First-principles data

We ran revTPSS on B substituting for N (site 2 of 2) in Hf4CN3 in I4/mmm (6.67% B) and found that its density of states within about 0.4 eV of the Fermi level is 0.232 states/eV per atom.
We ran GGA-PBE on S2 Se2 Sn1 W1 in P3m1 and found that its density of states within about 0.4 eV of the Fermi level is 0.248 states/eV per atom.
When ordered Co2Si0.5Ge0.5 in Pmc21 is calculated with GGA-PBE, the density of states within about 0.4 eV of the Fermi level is 0.985 states/eV per atom, the spin polarisation near the Fermi level is -9.70 % and the largest spin moment on one atom is 0.471 μB.
We ran LDA+SOC on a Sb-on-Se substitution (Sb_Se) (next to 3 Pt) in Hf1 Pt1 Se4 in P-3m1 (25% Sb) and found that its density of states within about 0.4 eV of the Fermi level is 0.443 states/eV per atom.
When the neutral Li vacancy (V_Li) (13-fold site) in Li2 Si1 in R-3m (24-atom cell) is calculated with GGA-PBE, the density of states within about 0.4 eV of the Fermi level is 0.183 states/eV per atom.
When P substituting for S in rock-salt ScS in Fm-3m (1 in 16) is calculated with r²SCAN, the density of states within about 0.4 eV of the Fermi level is 0.506 states/eV per atom.
When Sn2Ge3Si7 in P3m1 is calculated with rVV10 (remark: doubtful), the density of states within about 0.4 eV of the Fermi level is 0.099 states/eV per atom.
We ran GGA-PBEsol on a Zn-on-Ni substitution (Zn_Ni) in Eu3 In4 Ni4 in I-43m (25% Zn) (remark: doubtful) and found that its density of states within about 0.4 eV of the Fermi level is 1.449 states/eV per atom and its spin polarisation near the Fermi level is 60.54 %.
When Pt substituting for Ru in Heusler TiRu2Al in Fm-3m (1 in 16) is calculated with GGA-PBEsol (remark: doubtful), the density of states within about 0.4 eV of the Fermi level is 0.607 states/eV per atom.
We ran r2SCAN+rVV10 on a Bi-on-Te substitution (Bi_Te) (site 3 of 5) in Ge2 In1 Sb1 Te5 in P3m1 (1 in 20) and found that its density of states within about 0.4 eV of the Fermi level is 0.268 states/eV per atom.
When a neutral Ge-on-W antisite in W2Ge3 in I4/mmm (25-atom cell) is calculated with SCAN, the density of states within about 0.4 eV of the Fermi level is 0.499 states/eV per atom.
When Ba2FeNiF8 in Cm is calculated with GGA-PBEsol (remark: doubtful), the density of states within about 0.4 eV of the Fermi level is 0.318 states/eV per atom and the spin polarisation near the Fermi level is -99.97 %.
We ran GGA-PBEsol on the neutral N vacancy (V_N) (next to 1 Hf, 3 Nb and 2 Ta) in Hf1 N6 Nb4 Ta1 in Pm (24-atom cell) and found that its density of states within about 0.4 eV of the Fermi level is 0.319 states/eV per atom.
When Mo1 Se4 Ta1 in P-6m2 is calculated with GGA-PBE, the density of states within about 0.4 eV of the Fermi level is 0.363 states/eV per atom.
We ran r²SCAN on a Sn-on-Al substitution (Sn_Al) in β-NiAl (1 in 16) and found that its density of states within about 0.4 eV of the Fermi level is 0.403 states/eV per atom.
When the neutral C vacancy (V_C) in C1 Hf2 N1 in R-3m (28-atom cell) is calculated with r²SCAN, the density of states within about 0.4 eV of the Fermi level is 0.238 states/eV per atom.